LAK with a full core hole on r2SCAN geometries run on amorphous Ga-Zn-O with Ga:Zn = 2:1, O atom (of a hydroxyl; neighbours Ga at 1.88 Å (which has 4 O), Ga at 1.88 Å (4 O); H at 1.015 Å; 1.01 Å from the defect) at interstitial H (charge +1; as a hydroxyl; nearest metals Ga at 2.4 Å, Ga at 2.6 Å, Zn at 2.6 Å, Ga at 2.6 Å and Zn at 3.2 Å), 1 eV broadening, energies calibrated against the measured ZnO peak (remark: not checked against measurements; a learned potential made the glass) finished: cross-section at the top of the only O K-edge NEXAFS peak = 1.61 Mb
RPBE on rescaled r2SCAN geometries run on NiSi in Pnma, No. 62, unsupported (010) film with a thickness of 3 nm, made, 18 atomic planes, ordered array of 3.5 H adatoms per nm² on the upper surface, at 300 K, current flow in the [100] direction (remark: not checked against measurements) finished: ballistic conductance per unit width G/W = 19.6 G₀/nm, area-normalized ballistic conductance = 0.499 ×10¹⁵ S/m², ballistic conductance per area normalized to the bulk value = 0.782, conductivity relative to bulk at the same constant relaxation time = 0.616, ballistic conductance normalized to the clean-film value in the same crystallographic direction = 0.901
rev-vdW-DF2 with spin-orbit coupling run on monolayer H-MoTe2 on a polar monolayer of α-In2Se3-type Ga2Te3, 2×2 on √3×√3 cells, rotated by 30°, the polar layer strained to fit, as the polar layer's dipole switches from away from H-MoTe2 to toward it (remark: not checked against measurements; rough, as the gap is nearly or fully closed) finished: change in the valence band offset (H-MoTe2's edge minus the polar layer's) = -0.524 eV, change in the conduction band offset (H-MoTe2's edge minus the polar layer's) = -0.553 eV, change in the mean electrostatic potential at H-MoTe2's atoms relative to the polar layer's = 0.529 V
r2SCAN on r2SCAN+rVV10 geometries run on clean GaN(101̄0) slab, surface N atom (bonded to 3 Ga, and to O of the adsorbate; 0.1 Å below the adsorbate-free surface's top heavy atom) beside reacted RuO4 (split into O3Ru (on Ga and N) and O (on Ga)), adsorbed at a surface density of 1.01 × 10¹⁴ per cm² (remark: other products may be lower) finished: initial-state Bader charge of N (no core hole) = -0.86 e
r2SCAN with half a core hole run on amorphous multicomponent oxide with In, Ga and Zn cations in a mole ratio of 2:1:3, O atom (of a hydroxyl; neighbours Zn at 2.02 Å (which has 5 O), In at 2.17 Å (6 O), Zn at 2.18 Å (5 O); H at 0.981 Å; 0.98 Å from the defect) at interstitial H (charge +1; as a hydroxyl; nearest metals Zn at 2.4 Å, Ga at 2.4 Å, In at 2.4 Å, Zn at 2.6 Å and In at 2.7 Å), 1 eV broadening, energies calibrated against the measured ZnO peak (remark: such values missed their lab check; a learned potential made the glass; includes a lasting rearrangement of the glass) finished: O K-edge XANES onset energy at σ = 0.25 Mb = 533.74 eV, O K-edge XAS centroid (528–548 eV) = 540.19 eV, oxygen K-edge absorption peak energy (1st of 2 peaks) = 537.9 eV, energy of the 2nd of 2 peaks in the O K-edge XANES = 540.1 eV
rev-vdW-DF2 run on the reaction HCl* → Cl* + H* on Al/Cu-terminated η2-CuAl(001) (axes b < c < a) (remark: not checked against measurements) finished: ΔE_rxn (species adsorbed separately) = -1.66 eV
ωB97X-D3(BJ) run on transition state of the gas-phase protolysis Rh(acac)(cod) + (CH3)2NNH2 → Rh(CH3N(CH3)NH)(cod) + Hacac, singlet path; Hacac: acetylacetone (enol), acac: acetylacetonate, cod: 1,5-cyclooctadiene finished: distance between the H and O atoms of the bond being made = 0.98 Å, MBO of the forming H–O bond = 0.88
HSE06-D3(BJ)//r2SCAN+rVV10 run on hydroxylated α-Al₂O₃(0001) surface with 15.3 nm⁻² of bridging OH, reaction O-H* + ZrBr4 → O-ZrBr3* + HBr (first ligand exchange), periodic cell with a 1.37 nm² cross section finished: computed initial band gap E_g of the thin slab with its surface states = 5.65 eV, position of the slab's highest filled level on the vacuum scale prior to the reaction step = -6.32 eV, vacuum-aligned lowest empty level of the slab before the surface reaction = -0.67 eV, computed electronic gap of the thin slab model with its surface states following the reaction and release of any volatile product = 4.99 eV, slab HOMO energy vs. vacuum after reaction (any gas-phase product removed) = -7.79 eV, E_LUMO − E_vac of the slab after reaction, with any gaseous byproduct removed = -2.80 eV
r²SCAN run on In_W in a-Ru₄₆W₂₈N₂₆, average over sites (remark: not checked against measurements; a learned potential made the glass; only 2 sites gave a value) finished: site-substitution energy against elemental bulk In and W = 1.26 eV
r²SCAN run on MgO in Fm-3m, Hg on Mg's site, net spin 1 μB at charge +1 and 0 μB at charge 0 (remark: such values missed their lab check) finished: effective phonon energy at charge +1, +1/0 configuration coordinate = 56 meV, Franck–Condon energy E_FC in final charge state 0, from the ground-state geometry of initial charge state +1 = 0.99 eV, HR factor, q = 0, starting at the q = +1 geometry = 14, effective phonon energy at charge 0, +1/0 configuration coordinate = 64 meV, spectral width of the emission at T = 0 K (e⁻ capture, initial q = +1) = 0.67 eV
LC-ωPBE-D3(BJ)/SMD//B3LYP-D4 run on oxidation of Si(OH)-H at its Si-H bond, on an edge of an H-capped ten-atom cage cluster of silicon mimicking the (100) face, by H₂O₂ with HF in aqueous solution, +3 explicit H2O, [etchant] = 1 mol/L, preassociated, alternative to the lowest path, single-step oxidation (remark: this method missed its lab check) finished: Gibbs free energy barrier at 25 °C (largest rise from the reactants or any preceding minimum) = 156.4 kJ/mol
PBEsol on HSE06 geometries run on rutile SnO₂, N-N pair (N(O)–N(O)), charge +2, spin 1, about C1 symmetry, nucleus: Sn with 5 O at 2.01 to 2.08 Å and 1 N at 2.24 Å, 2.93 Å from the atom with the most spin (remark: the isotropic part lacks core polarization) finished: isotropic ¹¹⁹Sn hyperfine coupling constant A_iso = -625 MHz, axial component b of the tin-119 hyperfine tensor (A∥ = A_iso + 2b) = -26.9 MHz
r2SCAN on HSE06 geometries run on 4H-SiC in P63mc, B on C's site next to Be on Si's site, 4H polytype, charge 0, spin 1/2, on the hexagonal site of Si and the quasi-cubic site of C, about Cs symmetry, nucleus: C with 4 Si at 1.87 to 1.90 Å, 3.12 Å from the atom with the most spin, mean of 2 alike (remark: this charge is never the stable one; probably depends on the cell's size) finished: atomic spin population (Voronoi partitioning) = 0.037 electrons
rev-vdW-DF2 with HSE06 band edges run on AlIn₃As₄ in P4̄3m, No. 215, Mn interstitial, ordered compound, μ_i set to the pure elements (remark: a lower state may be missing; not checked against measurements) finished: midgap formation energy = 1.07 eV, most stable charge state with the Fermi level at midgap = 2 e
ωB97M-V on a saddle from the learned potential OrbMol-v2 run on protolytic elimination of HBr from W(NH₂)Br₄ + NH₃ to form W(NH₂)₂Br₃ in the gas phase (remark: not checked against measurements; DFT didn't confirm this saddle; strong spin-orbit coupling is left out) finished: saddle-point electronic energy relative to the reactant asymptote on the doublet potential energy surface = 28.1 kJ/mol
r2SCAN+rVV10 run on short-circuited TiN(111)/ZrO₂(001)/TiN(111) capacitor with a polar Pca2_1 film and Ti-terminated electrodes, 8 cation planes thick, rock-salt TiN strained to fit the film, abrupt single-domain model, polarization counted from cubic fluorite, with 1/2 O removed and 1/2 N added for each outermost cation at its top interface, polarized away from the top interface (remark: not checked against measurements; includes any change in the interface's reconstruction) finished: energy change from the stoichiometric interface (relative to O2 and N2 at 0 K, uncorrected) = 2.02 eV per O replaced
RPBE//rev-vdW-DF2 run on reaction HfHCpN* → HfCpN* + H* on Hf/N-terminated HfN(100) (remark: this method puts whole depositions too far uphill) finished: ΔE_rxn (species adsorbed separately) = 0.78 eV
HSE run on ZnGaInO₄ in P2/m, No. 10, N-Sn pair (N(O)–Sn(In)), ordered cation sublattice, In site [6 O, avg. 2.19 Å] and O site [1 Ga + 3 In, avg. 2.15 Å], net moment 1 μB (charge +3) and 2 μB (charge +2), charge +2 in a metastable configuration (remark: it has rearranged away from the named sites; one charge is never the lowest (negative U); the pair isn't bound at some charges; one vibration describes it poorly; such values missed their lab check) finished: HR factor, q = +3, starting at the q = +2 geometry = 54, effective phonon energy at charge +3, +3/+2 configuration coordinate = 22 meV, effective phonon energy at charge +2, +3/+2 configuration coordinate = 18 meV, 0 K emission peak width (FWHM) for capture of a VBM hole by the +2 charge state = 0.40 eV
r2SCAN on HSE06 geometries run on h-BN, Al-B pair (Al(B)–B(N)), at the measured lattice, charge +3, spin 1/2, about Cs symmetry, nucleus: B with 3 N at 1.43 to 1.55 Å, 2.47 Å from the atom with the most spin finished: ¹¹B nuclear quadrupole coupling eQV_zz/h = 3.60 MHz, atomic spin population (Voronoi partitioning) = 0.024 electrons
HSE06 ΔSCF on r2SCAN+rVV10 geometries run on clean monoclinic HfO₂(1̄11) surface, Cl atom (bonded to 2 Hf of the surface) of the adsorbed product of the step SiCl4 → SiCl3* + Cl*, adsorbed at a surface density of 0.76 × 10¹⁴ per cm² (remark: not checked against measurements; the product may have lower forms) finished: chemical shift ΔE_b of the chlorine 2p3/2 binding energy relative to chlorine bonded to silicon in SiCl₄ vapour = -3.32 eV
rev-vdW-DF2 run on the reaction Cu(CF3C(O)CC(CF3)O)(hfac)* → Cu(hfac)* + CF3C(O)CC(CF3)O* on Al/Cu-terminated θ-CuAl2(101), hfac: hexafluoroacetylacetonate (remark: this method missed its lab check; the surface itself rearranges) finished: transition-state energy relative to the adsorbed reactant = 0.29 eV
RPBE on r2SCAN geometries run on TiB₂ in P6/mmm, No. 191, Ir hopping between interstitial positions (remark: not checked against measurements; may not be converged with the cell's size) finished: dissolution energy of Ir at the rate-limiting saddle point (reference: bulk iridium) = 11.34 eV
r2SCAN+rVV10 run on rs-SrO (16-f.u. supercell, 1 Sr replaced with Be), R3m phase, no external stress, a ≤ b ≤ c in pseudocubic notation (remark: not checked against measurements; includes local shifts around the defects) finished: mean polar off-centring of strontium along the a axis = 0.040 Å, mean Sr polar displacement along the b axis = 0.040 Å, average Sr polar off-centering along c = 0.040 Å, P_ion (formal charges) = 13.3 μC cm⁻²
rev-vdW-DF2 run on α-cristobalite SiO₂(101) with a single-silanol density of 4.9 nm⁻², band of the O-H stretch of weakly hydrogen-bonded OH bonded to Si (the higher in wavenumber of 2 such; 2 modes per cell) at the reacting site before the step O-H* + GaMe3 → O-GaMe2* + CH4, lateral cell size 1.6 nm² (remark: not checked against measurements) finished: surface-normal component of the infrared intensity per cell = 6.0 km/mol
r2SCAN ΔSCF on r2SCAN+rVV10 geometries run on bare TiN(100), Cl atom (bonded to Si, and to Ti of the surface; one of 2 alike) of intact adsorbed SiMe2Cl2, coverage 0.86 per nm² (remark: its lab check passed, but had no case like this; partly dissociated, with a bond stretched by over 18%; at best metastable, as a reacted form is lower) finished: BE(Cl 2p3/2) relative to the Fermi edge with single-line experimental calibration = 199.32 eV
PBE0-D3(BJ)//ωB97X-D3(BJ) run on product complex (PC) for Mo(OH)F₅ + H₂O → Mo(OH)₂F₄ + HF (protolysis, gas phase), total electron spin 0 (remark: not checked against measurements) finished: ΔH(298 K) relative to separated reactants = -33.0 kJ/mol
PW6B95-D3(BJ)//ωB97X-D3(BJ) run on gas-phase abstraction Ni(Me-amd)2 + H → Ni(CH3NC(CH3)NCH2)(Me-amd) + H2, Me-amd: N,N'-dimethylacetamidinate (remark: the same calculation in ωB97M-V missed its lab check on transition metals' reaction enthalpies; spin-contaminated) finished: ΔH of reaction at 298 K = -94.0 kJ/mol
r²SCAN run on amorphous multicomponent oxide with In, Ga and Zn cations in a mole ratio of 1:3:6, Ga atom (bonded to 4 O; 3.98 Å from the defect) at an O vacancy holding one H (charge -1; as H on metal; the missing O was bonded to 2 Ga and 2 Zn; nearest metals Zn at 1.8 Å, Zn at 2.2 Å, Ga at 2.7 Å, Ga at 3.1 Å and Ga at 3.4 Å) (remark: not checked against measurements; a learned potential made the glass; it may ionize in a larger cell; metals trap two of the electrons, and in HSE06 such forms are almost never as stable as charge +1; without the cell's charged background, about 0.2 eV higher per unit of positive charge; with the core hole its sign may differ) finished: initial-state chemical shift of the Ga 1s binding energy from its mean in the defect-free film = 0.01 eV, initial-state Ga 1s core-level shift (CLS) from the same atom's binding energy in the pristine structure = -0.34 eV
r2SCAN+rVV10 on rev-vdW-DF2 geometries run on pristine (111) facet of Rh, ordered monolayer of the carboxylic acid C12H25NO2 (R-COOH → RCOO* + ½ H2, R = 11-aminoundecyl), packing density 4.6 molecules/nm², 2 per supercell (remark: this kind of calculation missed its lab check; such changes were mostly too negative) finished: work-function modification Δϕ due to the coating = -2.27 eV
r2SCAN+rVV10 run on hexacoordinate site on the (100) face of ScF₃, reaction Sc(Me2amd)2* + F* → Sc vacancy + ScF(Me2amd)2(g) (Me2amd = N,N'-dimethylacetamidinate) at a top Sc atom (originally bonded to 6 F), lateral cell area of 1.62 nm² (remark: not checked against measurements; a state may be metastable; includes a rearrangement of the surface; the vacancy's form may be peculiar to r2SCAN+rVV10) finished: energy to desorb the etch product = 4.41 eV
RPBE on rescaled PBEsol geometries run on Co in Fm3̄m, No. 225, atomic Cl adsorbate on the (111)-oriented surface, unreconstructed vicinal (332), close-packed B-type steps (triangular microfacet), terrace width 11.3 Å, one Cl per 7.3 Å of step length, Cl in an fcc site at the step, bound to 2 step-edge and 1 terrace Co finished: atomic magnetic moment of chlorine = 0.1 μB
HSE06 on r2SCAN geometries run on amorphous Ga-Zn oxide (Ga:Zn = 1:2), O atom (bonded to 2 Ga and 1 Zn; 2.82 Å from the defect) at an O vacancy (charge 0; the missing O was bonded to 1 Ga and 3 Zn; nearest metals Ga at 1.4 Å, Zn at 1.6 Å, Zn at 2.2 Å, Zn at 2.3 Å and Zn at 3.2 Å) (remark: such values missed their lab check; a learned potential made the glass) finished: C_Q (e²qQ/h) of ¹⁷O = 4.79 MHz